Calculated properties

Formula  Symmetry  Method  Result  experimental value
CuGaSeS  I2₁2₁2₁, orthorhombic  r2SCAN+rVV10  shear elastic modulus 35 GPa; modulus of elasticity in tension 92 GPa  -
beta-PbO  -  HSE06 with spin-orbit coupling  calculated energy gap 2.85 eV  band gap 2.7 eV (β-PbO massicot, orthorhombic)
ZrGeTe3  Pnma  DFT (r2SCAN)  calculated energy gap 0.22 eV  -
Sn₅W₈O₂₂  P6₃/m, hexagonal  Boltzmann equation in r2SCAN  fractional contribution of intermode tunnelling to κph at room temperature from the phonon Boltzmann equation in r2SCAN 8.91 %; average phonon linewidth-to-frequency ratio at room temperature from the Boltzmann transport equation with r2SCAN 1.65 %  -